Calculated properties

DFT (r2SCAN) gives monoclinic CoTi<sub>2</sub>Te<sub>4</sub> (C2/m) a V/N of 23.8 A^3/atom.